Calculated properties

Within DD-RSH-CAM, a Ti interstitial defect in 2H-MoS2 (remark: this charge state isn't settled) is found to have a distance between Ti and its nearest neighbor S in the +3 charge state of 2.44 Å, a distance between Ti and its nearest neighbor S in the +2 charge state of 2.48 Å, a distance between Ti and its nearest neighbor S in the 0 charge state of 2.46 Å and a distance between Ti and its nearest neighbor S in the -2 charge state of 2.46 Å.